| Formula | Symmetry | System | Method | Result |
|---|---|---|---|---|
| LaNbSe4 | P-1 | - | r2SCAN+rVV10 | net spin moment 0.00 μ_B/atom |
| SrSnGe3 | R-3m | - | r2SCAN+rVV10 | modulus of elasticity in shear 32 GPa; E 80 GPa |
| NaZnBi | Pnma | - | r2SCAN+rVV10 | modulus of elasticity in shear 18 GPa; E 46 GPa |
| Zn2AlO2(AsO4) | Cmcm | - | r2SCAN+rVV10 | formation energy -2.02 eV per atom |
| Sr2AlIrS5 | P-1 | - | DFT-r2SCAN | density ρ 4.11 g/cm3; decomposition energy ΔE_d (compound minus competing phases) 147 meV per atom; energy of cohesion 4.71 eV per atom; density of states at the Fermi level 0.11 per eV per atom |
| CaZnSe2 | Pnma | - | DFT-r2SCAN | calculated direct gap E_g^dir 2.33 eV |
| MnAl12 | Im-3 | - | r2SCAN+DMFT at 600 K with a fixed double counting, paramagnetic | paramagnetic DMFT band gap 0.0 eV; correlation-induced mass enhancement calculated with DMFT 1.07; Sommerfeld coefficient γ per formula unit from DMFT 6.4 mJ/(mol K²); maximum root-mean-square z component of the instantaneous local moment in DMFT 1.90 μ_B; largest dynamically screened local magnetic moment along a single axis in the paramagnetic phase (DMFT) 0.16 μ_B |
| Li2Pd(OH)6 | P-3 | - | DFT-HSE06 | calculated direct gap E_g^dir 3.92 eV; calculated E_g (with SOC) 3.87 eV |
| Zn2Ga2Se5 | Pm | NSP calculation | r2SCAN+rVV10 | V/N 23.0 Å³ per atom |
| PtTh2H3O2 | Immm | - | r2SCAN+rVV10 | density ρ 11.51 g/cm3; decomposition energy ΔE_d (compound minus competing phases) 114 meV per atom; energy of cohesion 5.85 eV per atom; density of states at the Fermi level 0.28 per eV per atom |
| Ti2VSiP5 | P4/nmm | - | r2SCAN+rVV10 | V/N 13.1 Å³ per atom |
| Ag5PO4 | P-1 | - | r2SCAN+rVV10 | V/N 14.1 Å³ per atom |
| NiAl3Ge | R3m | - | DFT-r2SCAN | energy of cohesion 4.08 eV per atom; density of states at the Fermi level 0.261 per eV per atom |
| Sr2LaCoO5 | C2 | - | r2SCAN+U | net spin moment 0.00 μ_B/atom |
| Fe4AlGeO8 | P213 | - | DFT-r2SCAN | calculated band gap 0.69 eV |
| Ag2ZnRuO4 | C2/m | - | DFT-r2SCAN | calculated band gap 0.10 eV |